First-principles data

Pd-In-Al compound Pd4InAl3 (No. 166) | DFT-r2SCAN | imaginary part of the dielectric constant due to interband transitions at 3 eV 8.6 | imaginary part of the dielectric constant due to interband transitions at 5 eV 5.8